Simulation summary

GGA-PBEsol run on Ti2CoCu (#11), (010) surface, 4.5 Å thick film finished: work function φ = 3.20 eV
SevenNet-l3i5 (machine-learned potential) run on Y3AlF12 (Im-3m) finished: Voigt–Reuss–Hill shear modulus = 30.35 GPa, VRH Young's modulus = 80.97 GPa, frequency of the highest optical mode at Γ in the computed cell = 651.8 cm^-1, Poisson's ratio (Voigt–Reuss–Hill average) = 0.334